Computed values

crystal, space group, system, theory, remark, result, expt.
BaCaGa, "P4/nmm, No. 129", -, DFT-r2SCAN, -, density of states within about 0.4 eV of the Fermi level 1.262 states/eV per atom, -
Co2AlSi, P21, -, DFT-PBEsol, -, magnetic moment 0.2 μB per atom, -
Sc2InAlN4, P4/mmm, "neutral Sc vacancy, 32-atom cell, from the pure elements", SevenNet-l3i5 (machine-learned potential), -, formation energy 7.4 eV, -
Co3Fe2MnNi6, "P2/m, No. 10", "neutral Fe vacancy (V_Fe), 24-atom cell", DFT-PBEsol, -, mean outward shift of the defect site's first shell of neighbours -0.030 Å; largest shift of a host atom 0.057 Å, -
FLaO4Te, "C2/m, No. 12", "(110)-oriented surface, 11.8 Å film", DFT-HSE06, -, calculated band gap 5.2 eV, -
Bi2Sb2S3, R-3m, "neutral Bi-on-Sb antisite, 28-atom cell", r2SCAN+D3(BJ), -, mean outward shift of the defect site's first shell of neighbours 0.014 Å; largest shift of a host atom 0.024 Å, -
Al2Cu3, "R-3m, No. 166", "(10-11)-oriented surface, 9.3 Å film", AM05, doubtful, density of states within about 0.2 eV of the Fermi level 0.324 states/eV per atom, -
In4Sn, "C2/m, No. 12", "substitutional Al on the Sn site (Al_Sn), 1 in 6", DFT-PBEsol, "doubtful: the k-mesh, or the interpolation on it, may be too coarse", lattice constant a 9.010 Å; lattice constant b 9.508 Å; lattice constant c 6.235 Å, -
MnNi3, "P6_3/mmc, No. 194", "(0001)-oriented surface, 4.0 Å film", PBEsol+DMFT, -, calculated band gap 0.0 eV, "bulk MnNi3 (ordered fcc, Pm-3m): band gap = 0 eV (metallic, no gap)"
Ba2F2IrRhSb2, "P-4m2, No. 115", -, DFT (LDA), -, density of states within about 0.4 eV of the Fermi level 0.484 states/eV per atom, -
F6Na2Rh, "P-31m, No. 162", -, DFT-r2SCAN, -, lattice constant a 5.395 Å; lattice constant c 4.606 Å, -
ε-FeSi, "P2_13, No. 198", "substitutional Rh on the Fe site (Rh_Fe), 1 in 32", r2SCAN+rVV10, doubtful: it includes the strain energy of another functional's geometry, substitution energy -1.3 eV, -
β1-AlCu3, "Fm-3m, No. 225", "substitutional Mg on the Cu site (Mg_Cu) (next to 4 Al and 4 Cu), 1 in 24", r2SCAN+rVV10, -, density of states within about 0.4 eV of the Fermi level 0.265 states/eV per atom, -
Al4ScTi2, "I4/mmm, No. 139", "neutral Ti vacancy (V_Ti), 28-atom cell, from the pure elements", DFT-r2SCAN, -, formation energy 2.5 eV, -
Li2O6TeTi, "R3, No. 146", "substitutional Mn on the Li site (Mn_Li) (3-fold site), 1 in 8", DFT-r2SCAN, -, lattice constant a 5.095 Å; lattice constant c 13.48 Å; mean distance from the doped site to its 3 nearest neighbours 2.033 Å; change in volume per atom 2.594 %, -
Al3GeV12, "Pmmm, No. 47", "neutral vanadium on the Al site (site 2 of 2), 32-atom cell, from the pure elements", DFT-PBEsol, -, formation energy 0.2 eV, -
AlIrSc2, "Fm-3m, No. 225", "substitutional Hf on the Sc site (Hf_Sc), 1 in 16", DFT-PBEsol, -, substitution energy 0.4 eV, -
SnGeSi10, Pmm2, "P substituting for Si (site 8 of 10), 1 in 20", DFT-r2SCAN, doubtful, net spin moment of the cell 0.132 μB; largest spin moment on one atom 0.017 μB, -
AsB2Nb5, "Fmmm, No. 69", "neutral interstitial N (N_i), 32-atom cell", AM05, -, density of states within about 0.4 eV of the Fermi level 0.342 states/eV per atom, -
SrSc4Zn5, -, "(110) film, about 7 Å thick (on the ordered crystal's own axes), with Na for the outermost Sr", DFT-HSE06, -, work function 3.8 eV, -
AuNbRu, "Cmcm, No. 63", "(100)-oriented surface, 7.6 Å film", DFT-HSE06, -, density of states within about 0.2 eV of the Fermi level 0.661 states/eV per atom, -
NaLi4NBr2, R-3m, -, DFT-HSE06, -, calculated band gap 2.5 eV, -
AlLaZn, "C2/m, No. 12", "(001)-oriented surface, 10.9 Å film", DFT-HSE06, -, calculated band gap 0.0 eV, -
Ti3C2As, P63/mmc, "neutral C vacancy, 48-atom cell", DFT-PBEsol, -, density of states within about 0.4 eV of the Fermi level 0.456 states/eV per atom, -
Y6MnAs2, P-62m, -, MACE-MPA-0 (machine-learned potential), -, lowest optical phonon at the zone centre (negative if imaginary) 61.00 cm⁻¹, -
CuNbSn, "Pnma, No. 62", "(010)-oriented surface, 7.8 Å film", DFT-HSE06, -, density of states within about 0.2 eV of the Fermi level 0.372 states/eV per atom, -
Zr10CrSb4As, C2, "neutral Sb interstitial, 32-atom cell, from the pure elements", DFT-HSE06, doubtful: it includes the strain energy of another functional's geometry, formation energy 2.0 eV, -
CoSY2, "P2_1/m, No. 11", -, MACE-MPA-0 (machine-learned potential), -, volume 21 Å³ per atom, -
LaPtSn, "P31m, No. 157", "neutral Pt vacancy (V_Pt) (next to 3 La and 6 Sn), 27-atom cell", DFT-PBEsol, -, density of states within about 0.4 eV of the Fermi level 0.455 states/eV per atom, -
AsGa4NP2, "P3m1, No. 156", "(11-20)-oriented surface, 5.6 Å film", DFT-PBEsol, -, calculated smallest direct gap 0.925 eV, -
melilite-type Ba2CuGe2O7, -, "(100)-oriented surface, 12.7 Å film", HISS, -, largest spin moment on one atom 0.815 μB, -
CuH6IrK2, "P-3m1, No. 164", -, DFT (LDA), -, shear modulus (Hill average) 14.37 GPa; Young's modulus (Hill average) 37.31 GPa; elastic constant C11 46.60 GPa; elastic constant C12 15.45 GPa; elastic constant C13 0.73 GPa, -